Computed values

At the DFT-r2SCAN level, Mn6Ga3C2N [C2/m] shows a formation energy of -0.2 eV per atom. According to DFT-r2SCAN, Nb2V3W6 [C2/m] has a formation energy of 0.0 eV per atom. According to r2SCAN+U, V2O3F3 [P1] has a formation energy of -2.7 eV per atom. According to DFT-r2SCAN, HoNi2Ge2 [I4/mmm] has a formation energy of -0.7 eV per atom. According to DFT-r2SCAN, orthorhombic Zr3V2Ga4 [No. 62] has a formation energy of -0.6 eV per atom. At the r2SCAN+rVV10 level, monoclinic RhZr2Te4 [No. 12] shows a formation energy of -0.9 eV per atom. At the DFT-r2SCAN level, NaTl-type LiCd [No. 227] shows a formation energy of -0.3 eV per atom. According to DFT-r2SCAN, orthorhombic MgHfTi [No. 63] has a formation energy of 0.1 eV per atom. At the DFT-r2SCAN level, monoclinic Ti4Ta2In3C3 [No. 15] shows a formation energy of -0.7 eV per atom. At the r2SCAN+rVV10 level, rhombohedral Ba8PdPt3 [No. 166] shows a formation energy of -0.6 eV per atom. At the r2SCAN+rVV10 level, Tm2CBrCl [P3m1] shows a formation energy of -1.8 eV per atom. At the r2SCAN+rVV10 level, monoclinic FrHo5S8 [No. 12] shows a formation energy of -2.3 eV per atom. According to DFT-r2SCAN, Ti3Cu4Al2 [P-3m1] has a formation energy of -0.3 eV per atom. At the r2SCAN+U level, BaCd2CoF8 [P2/m] shows a formation energy of -2.8 eV per atom. At the DFT-r2SCAN level, tetragonal Ba2Ag3AlSn4 [No. 115] shows a formation energy of -0.4 eV per atom. According to r2SCAN+rVV10, monoclinic C12H4B2Br2Cl4 [No. 15] has a formation energy of -0.1 eV per atom.